{"formula": "amorphous In-Zn oxide (In:Zn = 1:3)", "case": "O atom (bonded to 2 In and 2 Zn at 1.98 to 2.20 Å), defect-free, quenched sample 2", "xc": "LAK on r2SCAN geometries", "remark": "such values missed their lab check; a learned potential made the glass", "C_Q(¹⁷O) [MHz]": 1.30}
{"formula": "Ce-alloyed polar Pca2₁ Hf0.5Zr0.5O2 with Ce on 12.5% of cation sites", "case": "(001) film at -2% biaxial strain, one quasi-random Hf14Zr14Ce4O64 cell", "xc": "r2SCAN+rVV10", "effective coordination number around Ce": 6.8, "mean bond length around Ce [Å]": 2.256, "effective coordination number around Hf": 6.8, "mean bond length around Hf [Å]": 2.122, "effective coordination number around Zr": 6.8, "mean bond length around Zr [Å]": 2.133}
{"formula": "monoclinic HfO2", "case": "point defect Li(Hf), charge -2, spin 1/2, about C1 symmetry, nucleus: Hf with 7 O at 2.04 to 2.22 Å, 2.21 Å from the atom with the most spin", "xc": "DD-PBE0 on HSE06 geometries", "remark": "this charge is never the stable one", "Voronoi atomic spin population ρ [electrons]": -0.011}
{"formula": "gaseous GeFCl", "case": "name: chlorofluorogermylene", "xc": "B2GP-PLYP-D3(BJ)//ωB97X-D3(BJ)", "remark": "not checked against measurements", "adiabatic IE [eV]": 10.69, "EA_v [eV]": 0.85, "electron affinity E(optimized neutral) − E(optimized anion) [eV]": 1.10, "VDE of the anion [eV]": 1.29}
{"formula": "amorphous-phase Hf2Si2O5N2", "case": "reaction Si-O + H2O → Si-OH + H-O of one molecule with one Si-O bond, at one 1.59 Å bond picked as typical, with the attacked Si bonded to 4 O, and the leaving O to 1 Si and 1 Hf at an angle of 129° to the bond, at the transition state", "xc": "r2SCAN+rVV10", "remark": "a learned potential made the glass; the attacked bond doesn't fully break", "ν_imag (rest of the glass frozen) [cm⁻¹]": 849, "Si(attacked)–O(leaving) distance [Å]": 1.72, "distance of the molecule's oxygen atom from the attacked silicon atom [Å]": 1.87, "distance between the O of the molecule and the transferred H [Å]": 1.27, "O···H distance (leaving atom to transferred atom) [Å]": 1.15}
{"formula": "4H-SiC", "case": "V(C)-As(Si) complex, 4H polytype, charge 0, spin 1/2, on the hexagonal site of Si and the quasi-cubic site of C, about Cs symmetry, nucleus: Si with 4 C at 1.88 to 1.89 Å, 3.05 Å from the atom with the most spin", "xc": "HSE06 hybrid DFT", "Voronoi atomic spin population ρ [electrons]": 0.017, "s-orbital spin population in the atom's PAW sphere [electrons]": 0.003, "N_p↑ − N_p↓ in the atom's PAW sphere [electrons]": 0.007, "d-orbital spin population in the atom's PAW sphere [electrons]": 0.002}
{"formula": "Ir monomer on the bare TiN(111) surface with Ti termination", "case": "unreacted with the surface", "xc": "DFT (PBEsol)", "remark": "the same calculation in r2SCAN+rVV10 missed its lab check; includes a change of the slab's own moment; the program warned about an electronic state; the slab's magnetism may be an artefact", "energy released on adsorbing a free atom from vacuum (positive if exothermic) [eV]": 8.66}
{"formula": "Cl-precovered Rh(211) (3.7 Cl per nm²) with adsorbed RhCl", "case": "1.07 nm² cell", "xc": "rev-vdW-DF2", "net Bader charge of the adsorbate [e]": -0.17, "work function change upon adsorption, ΔΦ [eV]": -0.05, "wavenumber of the stiffest harmonic adsorbate mode [cm⁻¹]": 240}
{"formula": "gaseous pentacarbonyliron (Fe(CO)5)", "case": "C atom (bonded to O and Fe; the higher in binding energy of 2 such; one of 2 alike), isolated molecule", "xc": "r2SCAN on r2SCAN+rVV10 geometries", "net Bader charge of the carbon atom in the ground state [e]": 1.01, "Bader charge on C in the core-hole state, including the charge of the hole [e]": 0.46}
{"formula": "amorphous SiO2 surface bearing 4.1 OH groups per nm²", "case": "reaction [C4H9O3P]H* + MoCl5 → [C4H9O3P]MoCl4* + HCl at a full inhibitor layer of butylphosphonic acid (bound by BuPO3H2 + OH* → PC4H10O3* + H2O; 3.4 per nm²), 1.45 nm² cell", "xc": "optB88-vdW//r2SCAN+rVV10", "remark": "not checked against measurements; a chelated product may be lower; one patch of a glass that a learned potential made; the slab has a lower form", "reaction energy with the products still adsorbed, referenced to the separated reactants [eV]": -0.89, "reaction energy between isolated reactants and isolated products [eV]": -0.19}
{"formula": "Mo(110), with half a layer of O in threefold hollows (2×1)", "case": "Cl atom (in Cl4Ta; bonded to Ta; one of 2 alike) of reacted TaCl5 (split into Cl4Ta (on Mo and O) and Cl (on Mo)), coverage 0.89 per nm²", "xc": "r2SCAN ΔSCF on r2SCAN+rVV10 geometries", "remark": "its lab check passed, but had no case like this; other products may be lower", "binding energy of the Cl 2p3/2 photoemission line (zero at the Fermi level, calibrated using one measured line) [eV]": 198.40}
{"formula": "RuO4 on β-Si3N4(0001) (6.0 F/nm², 6.0 NH/nm²)", "case": "coverage 0.67 per nm², intact", "xc": "r2SCAN+rVV10", "remark": "the gap nearly closes, so it's sensitive to the cell and method", "net Bader charge of the adsorbate [e]": -0.01, "VL shift upon adsorption [eV]": -0.06}
{"formula": "clean (111) surface of iridium", "case": "O atom (bonded to H and C, and to Ir of the surface; donating an H bond to O) of intact adsorbed hexafluoroacetylacetone (enol), coverage 0.98 per nm²", "xc": "PBEsol ΔSCF on r2SCAN+rVV10 geometries", "remark": "not checked against measurements", "core-level O 1s binding-energy shift (relative to O bonded to H and C in gaseous Hhfac, after adding the adsorbate-free surface's work function) [eV]": -2.52}
{"formula": "the aqueous cleavage of the Si-Ge bond of Si(GeH3)(OH)2-GeH3 (a cluster model of SiGe) by HF2⁻ with NH4⁺", "case": "3 further explicit waters, etchant at 1 mol/L, its parts already together, associative path", "xc": "ωB97M-V/SMD//B3LYP-D4", "remark": "this method missed its lab check", "ΔG of the product complex vs. separated reactants (25 °C) [kJ/mol]": -88.1}
{"formula": "CH4 on the clean bixbyite Y2O3(111) surface", "case": "coverage 0.52 per nm², intact", "xc": "r2SCAN+rVV10", "E_slab+ads − E_slab − E_ads,free [eV]": -0.34}
{"formula": "bare Cu(111)", "case": "reaction Ru(EtCp)2 → C14H17Ru* + H* (by C-H scission; Ru(EtCp)2 = bis(ethylcyclopentadienyl)ruthenium) at a full inhibitor layer of acetylacetone (enol) (bound by Hacac → C5H7O2* + ½ H2; 2.7 per nm²), 1.48 nm² cell, gas at 10 Pa", "xc": "transition-state theory on rev-vdW-DF2//r2SCAN+rVV10", "remark": "not checked against measurements; an unconfirmed saddle; assumes that the H is carried off; the inhibitors move aside, over an unknown barrier; with estimated vibrations", "log10 of the site-normalized net reaction rate in s⁻¹ at 150 °C, with competing channels neglected": -15.2, "log10 of the site-normalized net reaction rate in s⁻¹ at 250 °C, with competing channels neglected": -12.4, "log10 of the site-normalized net reaction rate in s⁻¹ at 350 °C, with competing channels neglected": -10.5}
{"formula": "Cl on O's site in a stack of amorphous SiO2 between Mo(110) electrodes with 1.8 more O per nm²", "case": "2.0 Å from the electrode's outer plane at interface 1, at a site bonded to 2 Mo + 1 Si, 8.9×10¹³ per cm²", "xc": "HSE06 hybrid DFT", "remark": "one site in one model; the defect moves or rebonds away from this site; includes another atom's leaving its site", "electron transfer to the electrode from the defect (QTAIM/Bader), number of electrons": -0.62, "charge state of the Cl atom by Bader charge partitioning [e]": -0.60}
{"formula": "RuO(OH)* → RuO* + OH* on RuAl(100)", "xc": "non-spin-polarized r2SCAN+rVV10//rev-vdW-DF2 in VASP", "remark": "the same calculation in rev-vdW-DF2 missed its lab check; these minima needn't be the lowest", "intrinsic forward barrier from the minimum immediately before the transition state [eV]": 0.210, "intrinsic reverse barrier from the local minimum adjoining the transition state on the product side [eV]": 0.348}
{"formula": "Al3Ni2", "sg": "No. 164", "case": "randomly distributed Ni vacancies, 3.0 per 100 lattice sites, or 8% of the Ni sites", "xc": "r2SCAN on PBEsol geometries", "approximate percentage of the projected density of states at E_F on Al atoms [%]": 17, "approximate percentage of the projected density of states at E_F on Ni atoms [%]": 83}
{"formula": "amorphous In-Ga-Zn-O (In:Ga:Zn = 4:2:3)", "case": "O atom (neighbours In at 2.05 Å (which has 4 O), In at 2.07 Å (6 O), In at 2.10 Å (5 O); 2.6 Å from the defect) at an O vacancy (charge 0; the missing O was bonded to 1 In, 1 Ga and 1 Zn; nearest metals Ga at 1.5 Å, Zn at 1.6 Å, In at 2.1 Å, In at 3.2 Å and In at 3.4 Å)", "xc": "HSE06 ΔSCF on r2SCAN geometries", "remark": "not checked against measurements; a learned potential made the glass", "O 1s binding energy relative to the average for oxygen in the defect-free film [eV]": -0.03}
{"formula": "gas-phase DI process [LiBr]2 + e⁻ → LiBr + LiBr⁺ + 2 e⁻", "xc": "B2GP-PLYP-D3(BJ)//ωB97X-D3(BJ)", "remark": "not checked against measurements", "0 K thermochemical threshold energy [eV]": 11.09}
{"formula": "Pca2₁ Hf0.5Zr0.5O2 with 6.25% Gd on cation sites, compensated by vacancies on 1.56% of O sites", "case": "(001) film at 0% biaxial strain, one quasi-random Hf15Zr15Gd2O63 cell, uniform polarization reversal through the tetragonal structure", "xc": "DFT (PBEsol)", "remark": "the same calculation in r2SCAN+rVV10 missed its lab check; real films switch at far lower fields", "forward-switching intrinsic E_c, from the steepest gradient of the energy–polarization path [MV/cm]": 10.7, "intrinsic coercive field for backward switching, from the steepest slope of the energy path [MV/cm]": 7.1}
{"formula": "the reaction SiH3Cl* → SiH2Cl* + H* on Mo/Si-terminated tetragonal MoSi2(110)", "xc": "optB88-vdW//rev-vdW-DF2", "remark": "not checked against measurements", "reaction energy E_rxn, non-interacting separate adsorbates [eV]": 0.14}
{"formula": "gas-phase dissociative ionization e⁻ + GaCl2(Me-amd) → GaCl2⁺ + Me-amd + 2 e⁻", "case": "Me-amd: N,N'-dimethylacetamidinato", "xc": "PBE0-D3(BJ)//ωB97X-D3(BJ)", "remark": "not checked against measurements", "0 K thermochemical threshold energy [eV]": 12.18}